Calculated properties

K2BiInO4 (space group P2/m)
functional: r²SCAN with spin–orbit coupling
valence-band spin-splitting energy: 0.00 meV
valence-band spin-splitting constant: 0.00 eV Å
SOC-induced conduction-band spin splitting: 0.00 meV
coefficient α of the linear-in-k spin splitting in the conduction band: 0.00 eV Å

V2CsSbO8 (space group P-3, #147)
functional: r²SCAN with spin–orbit coupling
valence-band spin-splitting energy: 0.00 meV
valence-band spin-splitting constant: 0.00 eV Å
SOC-induced conduction-band spin splitting: 0.00 meV
coefficient α of the linear-in-k spin splitting in the conduction band: 0.00 eV Å

InZnLaSe3 (space group Cmcm, #63)
functional: r²SCAN with spin–orbit coupling
valence-band spin-splitting energy: 0.00 meV
valence-band spin-splitting constant: 0.00 eV Å
SOC-induced conduction-band spin splitting: 0.00 meV
coefficient α of the linear-in-k spin splitting in the conduction band: 0.00 eV Å

RbLi2AgBr4 (space group I-42m)
functional: r²SCAN with spin–orbit coupling
valence-band spin-splitting energy: 0.00 meV
SOC-induced conduction-band spin splitting: 0.00 meV

C13H22O2 (space group Cc)
functional: r²SCAN with spin–orbit coupling
valence-band spin-splitting energy: 0.00 meV
SOC-induced conduction-band spin splitting: 0.00 meV

Be2LaNaH8 (space group P-3, #147)
functional: r²SCAN with spin–orbit coupling
valence-band spin-splitting energy: 0.00 meV
valence-band spin-splitting constant: 0.00 eV Å
SOC-induced conduction-band spin splitting: 0.00 meV
coefficient α of the linear-in-k spin splitting in the conduction band: 0.00 eV Å

Al2RaAs2O7 (space group R32, #155)
functional: r²SCAN with spin–orbit coupling
valence-band spin-splitting energy: 6 meV
SOC-induced conduction-band spin splitting: 9 meV

PdKCsH2 (space group I4mm, #107)
functional: r²SCAN with spin–orbit coupling
valence-band spin-splitting energy: 0.00 meV
SOC-induced conduction-band spin splitting: 16 meV

AgScSe2O8 (space group R-3, #148)
functional: r²SCAN with spin–orbit coupling
valence-band spin-splitting energy: 0.00 meV
valence-band spin-splitting constant: 0.00 eV Å
SOC-induced conduction-band spin splitting: 0.00 meV
coefficient α of the linear-in-k spin splitting in the conduction band: 0.00 eV Å

SrLa2Ta2N6 (space group I4/mmm)
functional: r²SCAN with spin–orbit coupling
valence-band spin-splitting energy: 0.00 meV
valence-band spin-splitting constant: 0.00 eV Å
SOC-induced conduction-band spin splitting: 0.00 meV
coefficient α of the linear-in-k spin splitting in the conduction band: 0.00 eV Å

Cu3K2RbSb2 (space group R-3m, #166)
functional: r²SCAN with spin–orbit coupling
valence-band spin-splitting energy: 0.00 meV
valence-band spin-splitting constant: 0.00 eV Å
SOC-induced conduction-band spin splitting: 0.00 meV
coefficient α of the linear-in-k spin splitting in the conduction band: 0.00 eV Å

CdRb4Si2O7 (space group P-1, #2)
functional: r²SCAN with spin–orbit coupling
valence-band spin-splitting energy: 0.00 meV
valence-band spin-splitting constant: 0.00 eV Å
SOC-induced conduction-band spin splitting: 0.00 meV
coefficient α of the linear-in-k spin splitting in the conduction band: 0.00 eV Å

C2H14B2N2 (space group P2_1/c, #14)
functional: r²SCAN with spin–orbit coupling
valence-band spin-splitting energy: 0.00 meV
valence-band spin-splitting constant: 0.00 eV Å
SOC-induced conduction-band spin splitting: 0.00 meV
coefficient α of the linear-in-k spin splitting in the conduction band: 0.00 eV Å

In5CuSe8 (space group P-42m, #111)
functional: r²SCAN with spin–orbit coupling
valence-band spin-splitting energy: 0.00 meV
valence-band spin-splitting constant: 0.08 eV Å
SOC-induced conduction-band spin splitting: 0.00 meV
coefficient α of the linear-in-k spin splitting in the conduction band: 0.12 eV Å

PtLiRbBr6 (space group P312, #149)
functional: r²SCAN with spin–orbit coupling
valence-band spin-splitting energy: 170 meV
SOC-induced conduction-band spin splitting: 22 meV

NbFr5O4F2 (space group Amm2, #38)
functional: r²SCAN with spin–orbit coupling
valence-band spin-splitting energy: 4 meV
valence-band spin-splitting constant: 0.09 eV Å
SOC-induced conduction-band spin splitting: 1 meV
coefficient α of the linear-in-k spin splitting in the conduction band: 0.08 eV Å

RbAuF2 (space group P63/mmc)
functional: r²SCAN with spin–orbit coupling
valence-band spin-splitting energy: 0.00 meV
valence-band spin-splitting constant: 0.00 eV Å
SOC-induced conduction-band spin splitting: 0.00 meV
coefficient α of the linear-in-k spin splitting in the conduction band: 0.00 eV Å

PtGeSe4 (space group C2/m)
functional: r²SCAN with spin–orbit coupling
valence-band spin-splitting energy: 0.00 meV
valence-band spin-splitting constant: 0.00 eV Å
SOC-induced conduction-band spin splitting: 0.00 meV
coefficient α of the linear-in-k spin splitting in the conduction band: 0.00 eV Å

C10H12Br2O2 (space group P-1)
functional: r²SCAN with spin–orbit coupling
valence-band spin-splitting energy: 0.00 meV
valence-band spin-splitting constant: 0.00 eV Å
SOC-induced conduction-band spin splitting: 0.00 meV
coefficient α of the linear-in-k spin splitting in the conduction band: 0.00 eV Å

K2Se5S4 (space group P1, #1)
functional: r²SCAN with spin–orbit coupling
valence-band spin-splitting energy: 31 meV
SOC-induced conduction-band spin splitting: 8 meV
coefficient α of the linear-in-k spin splitting in the conduction band: 0.09 eV Å

YbClF (space group P4/nmm)
functional: r²SCAN with spin–orbit coupling
valence-band spin-splitting energy: 0.00 meV
valence-band spin-splitting constant: 0.00 eV Å
SOC-induced conduction-band spin splitting: 0.00 meV
coefficient α of the linear-in-k spin splitting in the conduction band: 0.00 eV Å

LiNa3At4 (space group Cmmm, #65)
functional: r²SCAN with spin–orbit coupling
valence-band spin-splitting energy: 0.00 meV
valence-band spin-splitting constant: 0.00 eV Å
SOC-induced conduction-band spin splitting: 0.00 meV
coefficient α of the linear-in-k spin splitting in the conduction band: 0.00 eV Å

C28H14Cl2N4 (space group P-1, #2)
functional: r²SCAN with spin–orbit coupling
valence-band spin-splitting energy: 0.00 meV
valence-band spin-splitting constant: 0.00 eV Å
SOC-induced conduction-band spin splitting: 0.00 meV
coefficient α of the linear-in-k spin splitting in the conduction band: 0.00 eV Å

C16H32O4 (space group P-1, #2)
functional: r²SCAN with spin–orbit coupling
valence-band spin-splitting energy: 0.00 meV
valence-band spin-splitting constant: 0.00 eV Å
SOC-induced conduction-band spin splitting: 0.00 meV
coefficient α of the linear-in-k spin splitting in the conduction band: 0.00 eV Å

BiNa2AsSe4 (space group P2/m, #10)
functional: r²SCAN with spin–orbit coupling
valence-band spin-splitting energy: 0.00 meV
valence-band spin-splitting constant: 0.00 eV Å
SOC-induced conduction-band spin splitting: 0.00 meV
coefficient α of the linear-in-k spin splitting in the conduction band: 0.00 eV Å

Mg3Te2O6Br2 (space group C2/m, #12)
functional: r²SCAN with spin–orbit coupling
valence-band spin-splitting energy: 0.00 meV
valence-band spin-splitting constant: 0.00 eV Å
SOC-induced conduction-band spin splitting: 0.00 meV
coefficient α of the linear-in-k spin splitting in the conduction band: 0.00 eV Å

CuLi2N (space group Pnma, #62)
functional: r²SCAN with spin–orbit coupling
valence-band spin-splitting energy: 0.00 meV
valence-band spin-splitting constant: 0.00 eV Å
SOC-induced conduction-band spin splitting: 0.00 meV
coefficient α of the linear-in-k spin splitting in the conduction band: 0.00 eV Å

In2Pb3Br8 (space group C2/m, #12)
functional: r²SCAN with spin–orbit coupling
valence-band spin-splitting energy: 0.00 meV
valence-band spin-splitting constant: 0.00 eV Å
SOC-induced conduction-band spin splitting: 0.00 meV
coefficient α of the linear-in-k spin splitting in the conduction band: 0.00 eV Å

HgGeSe (space group Pmn2_1, #31)
functional: r²SCAN with spin–orbit coupling
valence-band spin-splitting energy: 16 meV
SOC-induced conduction-band spin splitting: 7 meV

La2AgAlTe5 (space group Cmc21)
functional: r²SCAN with spin–orbit coupling
valence-band spin-splitting energy: 6 meV
valence-band spin-splitting constant: 0.31 eV Å
SOC-induced conduction-band spin splitting: 4 meV

PtSe2Br6 (space group P-1, #2)
functional: r²SCAN with spin–orbit coupling
valence-band spin-splitting energy: 0.00 meV
valence-band spin-splitting constant: 0.00 eV Å
SOC-induced conduction-band spin splitting: 0.00 meV
coefficient α of the linear-in-k spin splitting in the conduction band: 0.00 eV Å

InSc2KS4 (space group P-6m2, #187)
functional: r²SCAN with spin–orbit coupling
valence-band spin-splitting energy: 0.00 meV
SOC-induced conduction-band spin splitting: 0.00 meV
coefficient α of the linear-in-k spin splitting in the conduction band: 0.07 eV Å